Calculated properties

According to DFT-PBE, Hf2 Mn1 Sb2 Ta3 in Pm, #6 has an average distance d_avg from Mn to the 2 nearest atoms of 2.610 Å and an average distance d_avg from Hf to the 2 nearest atoms of 2.651 Å.